First-principles data

YFePd6 (P4/mmm) by r2SCAN+rVV10 → N(E) within ~0.4 eV of EF 0.614 states/eV per atom, spin polarisation in the vicinity of the Fermi level -17.54 %, maximum spin magnetic moment on a single atom 3.631 μB
MgY3Sc3Se8 (R-3m) by HISS → N(E) within ~0.4 eV of EF 0.237 states/eV per atom
C54 titanium disilicide, In on the Ti site, 1 in 12 by r2SCAN+SOC → N(E) within ~0.4 eV of EF 0.346 states/eV per atom
Ni3CuO (Pm-3m), Cd on the Cu site, 1 in 8 by HSE06 hybrid DFT (remark: doubtful: the cell isn't fully relaxed) → N(E) within ~0.4 eV of EF 0.422 states/eV per atom
Sr2PtNSb (P4/mmm) by HSE06 hybrid DFT → N(E) within ~0.4 eV of EF 0.209 states/eV per atom
VCrFeGa (F-43m), In on the Ga site, 1 in 8 by r2SCAN meta-GGA (remark: doubtful) → N(E) within ~0.4 eV of EF 0.727 states/eV per atom, spin polarisation in the vicinity of the Fermi level 2.05 %, total spin magnetic moment of the cell 27.3 μB, maximum spin magnetic moment on a single atom 2.758 μB
HfNi5RuZn (Amm2) by r2SCAN meta-GGA → N(E) within ~0.4 eV of EF 1.000 states/eV per atom, Voigt–Reuss–Hill shear modulus 51.18 GPa, Young's modulus E in the Hill approximation 141.5 GPa, excess enthalpy over a mechanical mixture of P-6m2 HfNi6Zn and P-6m2 HfRu6Zn 26.61 meV per atom, ν (Hill average) 0.382, polycrystalline P-wave velocity 5.006 km s⁻¹
Mg20NiRh15Bi4 (I4mm) by DFT-LDA → N(E) within ~0.4 eV of EF 0.555 states/eV per atom
La3N2S (P-3m1), neutral missing S atom, 24-atom cell by HSE12s → N(E) within ~0.4 eV of EF 0.312 states/eV per atom
A15 Mo3Si (Pm-3n), Zn substituting for Mo, 1 in 24 by r2SCAN meta-GGA → N(E) within ~0.4 eV of EF 0.476 states/eV per atom
2H-niobium disulfide, Li on the Nb site, 1 in 8 by rev-vdW-DF2 → N(E) within ~0.4 eV of EF 0.624 states/eV per atom
TiFeNiAl (F-43m) by r2SCAN+rVV10 → N(E) within ~0.4 eV of EF 0.431 states/eV per atom, spin polarisation in the vicinity of the Fermi level 57.05 %, maximum spin magnetic moment on a single atom 1.149 μB
α-TiCr2, In on the Ti site, 1 in 8 by r2SCAN meta-GGA → N(E) within ~0.4 eV of EF 0.733 states/eV per atom
ZrPtSi2 (P2_1/m), neutral Si self-interstitial, 32-atom cell by r2SCAN meta-GGA → N(E) within ~0.4 eV of EF 0.297 states/eV per atom
B11 TiAg by mBEEF → N(E) within ~0.4 eV of EF 0.526 states/eV per atom
1T-niobium ditelluride, Bi on the Te site, 25% Bi by r2SCAN+D3(BJ) → N(E) within ~0.4 eV of EF 0.638 states/eV per atom
YNb3Fe8 (P3m1) by DFT (PBEsol) (remark: doubtful) → N(E) within ~0.4 eV of EF 1.257 states/eV per atom, spin polarisation in the vicinity of the Fermi level -10.16 %, maximum spin magnetic moment on a single atom 1.473 μB
HfRh6Ga (P4/mmm), neutral missing Rh atom (site 1 of 2), 32-atom cell by r2SCAN meta-GGA → N(E) within ~0.4 eV of EF 0.857 states/eV per atom
2H-niobium diselenide by rev-vdW-DF2 → N(E) within ~0.4 eV of EF 0.737 states/eV per atom
Hf5NbPd4Al6 (Amm2) by HSE06 hybrid DFT → N(E) within ~0.4 eV of EF 0.419 states/eV per atom
TaW5Mo2 (I4/mmm), neutral Mo on the Ta site, 32-atom cell by r2SCAN meta-GGA → N(E) within ~0.4 eV of EF 0.419 states/eV per atom
Sr2Rh4ZnSn3 (C222), Bi substituting for Sn (5-fold site), 1 in 9 by HSE06 hybrid DFT → N(E) within ~0.4 eV of EF 0.377 states/eV per atom
Au12CuIn3 (P4/mmm), neutral Cu on the In site (site 1 of 2), 32-atom cell by DFT (PBEsol) → N(E) within ~0.4 eV of EF 0.326 states/eV per atom
Y2Ir4RhB4 (Fmmm), neutral Rh on the Ir site (site 1 of 2), 33-atom cell by r2SCAN meta-GGA → N(E) within ~0.4 eV of EF 0.260 states/eV per atom